DFT results

DFT (r2SCAN) run on alpha-aluminum(III) oxide, complex formed by La on the Al site and C on the Al site, charge -1, C1 symmetry, atom: the defect's C, with 2 O as neighbours finished: ∠(O–C–O) = 109 °
r2SCAN ΔSCF run on baddeleyite (zirconium(IV) oxide), complex formed by Nb on the Zr site and Ge on the Zr site, charge +1, atom: Nb with 7 O at 1.92 to 2.32 Å, part of the defect (remark: such values missed their lab check, which had only other elements) finished: ΔEB(Nb 3d) relative to Nb_Zr (q = +1) = -0.23 eV, initial-state term of ΔEB(Nb 3d) (reference: Nb on the Zr site, defect charge +1) = -0.25 eV, final-state screening term in ΔEB(Nb 3d) relative to Nb_Zr(q = +1) = 0.02 eV
optB86b-vdW on r2SCAN geometries run on MoP (space group P-6m2), Fe on Mo's site, rich limits set by the pure elements or spontaneous vacancies, ignoring other compounds (remark: not checked against measurements) finished: heat of solution of bulk iron at the Mo-rich limit = 1.15 eV, heat of solution of bulk iron at the P-rich limit = -0.22 eV
rev-vdW-DF2//r2SCAN+rVV10 run on α-cristobalite SiO2(101) surface with 4.9 single silanols/nm², etch step (*NH)SiF(CH3)2 + HF(g) + NH3(g) → *NH2 + NH3(g) + SiF2(CH3)2(g) (HF breaking the last Si-N back bond, with NH3 as the proton's relay), cell area 1.63 nm² (remark: not checked against measurements; a proton is already shared or passed in the adsorbed state) finished: energy change on co-adsorbing the two unreacted molecules (negative means bound) = -1.65 eV
PBE0-D3(BJ)//ωB97X-D3(BJ) run on gas-phase ligand-exchange reaction Rh(CH3)2Cl + Al(CH3)3 → Rh(CH3)3 + Al(CH3)2Cl (remark: not checked against measurements) finished: heat of reaction ΔH at 298 K = -91.6 kJ/mol
RPBE run on Cu_Al at the Al3Sc(111)//Ru(0001) CSL interface, areal solute density 1/0.87 nm⁻², commensurate 3:13 surface cells, θ = 16.1°, ε(Ru) = 2.7%, 2.7% (remark: not checked against measurements; an idealized interface, with no sites tried inside the Ru) finished: solute segregation energy to the energetically preferred site from a substitutional site in bulk Al3Sc (negative if bound) = 0.15 eV
DFT (r2SCAN) run on amorphous gallium zinc oxide with an atomic Ga:Zn ratio of 1:2, Zn atom (bonded to 4 O; 3.91 Å from the defect) at an O vacancy holding one H (charge +1; as H on metal; the missing O was bonded to 4 Zn; nearest metals Zn at 1.7 Å, Zn at 2.0 Å, Zn at 2.2 Å, Zn at 2.7 Å and Zn at 3.2 Å) (remark: such values missed their lab check; a learned potential made the glass) finished: QCC C_Q for Zn-67 = 24.9 MHz, electric-field-gradient (EFG) asymmetry η = 0.76
PBE0-D3(BJ)//ωB97X-D3(BJ) run on gaseous Cu(acac)(C2Me2), name: (acetylacetonato)(2-butyne)copper (remark: not checked against measurements; the double hybrid and the other functionals disagree) finished: adiabatic IP = 7.06 eV
RPBE//rev-vdW-DF2 run on reaction 2 Cu(s) + H2O2(g) → Cu2O(s) + H2O(g) (remark: not checked against measurements) finished: ΔE_elec of reaction = -2.12 eV, ΔG_rxn (200 °C, each gas at 1 bar) = -2.12 eV, ΔG_rxn (300 °C, each gas at 1 bar) = -2.11 eV, ΔG_rxn (400 °C, each gas at 1 bar) = -2.10 eV
optB88-vdW//rev-vdW-DF2 run on the reaction Rh(CH2CHCHCH2)(Cp)* → Rh(CH2CHCHCH2)* + (Cp)* on Rh(111) precovered with 1.9 (Cp) per nm², 1.57 nm² cell (remark: the same calculation in rev-vdW-DF2 missed its lab check on clean surfaces' barriers; an adsorbate's ring lies on the surface, and has nearly left its metal; an adsorbed state may be short-lived; no saddle, as the path falls straight to the products) finished: E_max(proposed path) − E(adsorbed reactant) = 0.01 eV
DFT (r2SCAN) run on interstitial hydrogen near the interface of nitridated SiO2 on 4H-polytype SiC(11-20), 0.2 Å into the 4H-SiC from interface 1, bonded to 1 N at charge +1, bonded to 1 Si at charge -1 (remark: one site in one model; the same calculation in HSE06 missed its lab check) finished: effective U for charge state 0 = -2.67 eV
r2SCAN+rVV10//rev-vdW-DF2 run on MoO2Br2 on the Si-terminated (110) surface of Mo3Si precovered with 11.8 O/nm², supercell area of 1.35 nm² (remark: the same calculation in rev-vdW-DF2 missed its lab check on clean surfaces; the surface itself rearranges; the layer rearranges into a higher form than its reference, and a lower one may exist; the layer has a lower arrangement that the search missed) finished: adsorption energy, with more negative values meaning stronger binding = -2.86 eV